Computed values

| formula | system | functional | remark | average length of the stretching bonds [angstrom] |
|---|---|---|---|---|
| otherwise bare Si(001)-2×1 | band of the Ge-H stretch of GeH bonded to three Si (one mode per cell) at the reacting site before the step Cl* + H* → HCl(g) (at neighbouring atoms of two dimers in one row (Ge-Cl and Ge-H)), 2.4 nm² cell | rev-vdW-DF2 | - | 1.546 |
| OH-terminated α-cristobalite SiO2(101) with 4.9 single Si-OH groups per nm² | band of the Si-O stretch of O bonded to Hf and Si (mixed with the Hf-O stretch of O bonded to Hf and Si; motion of the slab's own bonds; one mode per cell) at the reacting site after the step O-HfCl3* + H2S → O-HfCl2(SH)* + HCl (earlier: HfCl4 binds at O-H and loses Cl as HCl), 1.6 nm² cell | rev-vdW-DF2 | the product may have lower forms | 1.629 |
| amorphous Si3N4 with 4.3 F and 4.3 NH per nm² | band of the antisymmetric Si-N stretch of NH bonded to two Si (mixed with the bend of NH bonded to two Si; one mode per cell), 1.2 nm² cell | rev-vdW-DF2 | one small patch, and a learned potential made the glass | 1.696 |